Computed values

Calculations on ZnAlCrO₄ [Imma] with r2SCAN+U shifted to the HSE06 gap yield a photon energy hν at the 1 per micron onset of direct absorption of 5.48 eV, a calculated onset–gap separation (E_onset − E_gap) of 0.42 eV, a photon energy hν at the 10 per micron onset of direct absorption of 5.70 eV, a 589 nm absorption coefficient due to k-conserving transitions of 0.00 per μm and an ideal solar conversion efficiency of a 0.5 micron thick PV cell without phonon-assisted absorption of 0.0 %.
With r2SCAN, we obtain for La₃CoGa₃Ge₂ [P6̄2m] a R(450 nm) of 57 %, a R(550 nm) of 55 %, a R(633 nm) of 56 % and a R(650 nm) of 56 %.
Calculations on ZrNiPdZn [F4̄3m] with r2SCAN yield a Zr 4d projected DOS at the Fermi level (states/eV per Zr atom) of 0.87, a Ni 3d projected DOS at the Fermi level (states/eV per Ni atom) of 0.65, a Pd 4d projected DOS at the Fermi level (states/eV per Pd atom) of 0.24 and a Zn 3d projected DOS at the Fermi level (states/eV per Zn atom) of 0.008.
Calculations on YPt₄In [F4̄3m] with r2SCAN yield a ratio of absorption cross-section to particle volume for a small sphere suspended in water at wavelengths of 400 to 700 nm of 13 μm²/μm³ and a ratio of absorption cross-section to particle volume for a small sphere suspended in water at wavelengths of 700 to 1350 nm of 4.6 μm²/μm³.